Simulation summary

monoclinic HfO2(001) on amorphous SiO2, Hf atom (bonded to 6 O at 1.92 to 2.20 Å; 5.3 Å from the defect's centre; 1.2 Å into the monoclinic HfO2 from the interface) at interstitial H (charge +1; 1.5 Å into the amorphous SiO2 from the interface) in a stack by r2SCAN ΔSCF on HSE06 geometries (remark: atoms' shifts narrowly missed their lab check; one small model of the interface; the frozen core made Hf's shifts 21% too large in test molecules) => core-level Hf 4f binding-energy shift (relative to the same atom without the defect) 0.23 eV
monoclinic HfO2 in P21/c, H_i-S_O, charge -1, on the O site with 3 Hf at 2.04 to 2.14 Å, atom: Hf with 1 H at 1.91 Å, 6 O at 2.04 to 2.38 Å and 1 S at 2.38 Å, 1.9 Å from the defect by r2SCAN ΔSCF (remark: such values missed their lab check, which had only other elements; the frozen core may make Hf's shifts 10 to 20% too large) => core-level Hf 4f binding-energy shift (relative to the perfect crystal) -1.02 eV, initial-state part of the Hf 4f shift (relative to the perfect crystal) -0.73 eV, final-state (screening) part of the Hf 4f shift (relative to the perfect crystal) -0.29 eV